{"formula": "orthorhombic CaNi5Si3", "sg": "Cmcm, no. 63", "xc": "r²SCAN", "mean atoms-in-molecules (AIM) basin volume for Ca [Å3]": 13.4, "mean atoms-in-molecules (AIM) basin volume for Ni [Å3]": 13.3, "mean atoms-in-molecules (AIM) basin volume for Si [Å3]": 14.1}
{"formula": "tetragonal YCuBi2", "sg": "P4/nmm, no. 129", "xc": "r2SCAN+rVV10", "mean atoms-in-molecules (AIM) basin volume for Y [Å3]": 17.0, "mean atoms-in-molecules (AIM) basin volume for Cu [Å3]": 16.2, "mean atoms-in-molecules (AIM) basin volume for Bi [Å3]": 31.9}
{"formula": "hexagonal YZnSi", "sg": "P63/mmc, no. 194", "xc": "r²SCAN", "mean atoms-in-molecules (AIM) basin volume for Y [Å3]": 16.1, "mean atoms-in-molecules (AIM) basin volume for Zn [Å3]": 18.6, "mean atoms-in-molecules (AIM) basin volume for Si [Å3]": 23.9}
{"formula": "ZrSbH", "sg": "P-6m2", "xc": "r²SCAN", "mean atoms-in-molecules (AIM) basin volume for Zr [Å3]": 14.1, "mean atoms-in-molecules (AIM) basin volume for Sb [Å3]": 28.4, "mean atoms-in-molecules (AIM) basin volume for H [Å3]": 6.7}